Simulation summary

crystal; space group; case; method; result; observed
ScGaAl₆N₈; C2/m, No. 12; -; DFT-PBEsol; "lattice constant a 9.215 Å; lattice constant b 4.177 Å; lattice constant c 8.230 Å; density 4.553 g/cm³; mean distance to the nearest neighbour 2.012 Å; β of the conventional cell 116.5 °"; -
Ba₂HfZrP₄; P4mm, No. 99; (001)-plane biaxial strain: -1%; DFT-PBEsol; "lattice constant a 4.813 Å; lattice constant c 9.389 Å; density 5.103 g/cm³; mean distance to the nearest neighbour 2.621 Å; shortest distance from Zr to its first shell of neighbours 2.406 Å; longest distance from Zr to its first shell of neighbours 2.547 Å"; -
ZrTiN₂; R3̄m, No. 166; -; DFT-PBEsol; "lattice constant a 3.103 Å; lattice constant c 30.41 Å; density 6.565 g/cm³; mean distance to the nearest neighbour 2.182 Å; shortest distance from N to its first shell of neighbours 2.143 Å; longest distance from N to its first shell of neighbours 2.248 Å"; -
EuNb₆Cd₂Sn₄; P6/mmm, No. 191; -; PBE+U; "lattice constant a 5.834 Å; lattice constant c 9.770 Å"; -
Sr₄Cr₂InO₉; Fmm2, No. 42; -; PBE+U; "lattice constant a 5.417 Å; lattice constant b 29.98 Å; lattice constant c 5.476 Å"; -
LiEuGdTe₃; Pnma, No. 62; -; PBE+U; "lattice constant a 11.61 Å; lattice constant b 4.458 Å; lattice constant c 14.58 Å"; -
MnCo₇; P4/mmm, No. 123; (001)-plane biaxial strain: +1%; DFT-PBEsol; "lattice constant a 5.657 Å; lattice constant c 2.699 Å; density 8.989 g/cm³; mean distance to the nearest neighbour 2.411 Å; shortest distance from Co to its first shell of neighbours 2.409 Å; longest distance from Co to its first shell of neighbours 2.416 Å"; -
HfTiO₄; P4̄m2, No. 115; -; DFT (r2SCAN); "lattice constant a 3.476 Å; lattice constant c 5.160 Å; density 7.732 g/cm³; mean distance to the nearest neighbour 1.976 Å"; HfTiO4 (Pbcn): density 7.21 g/cm³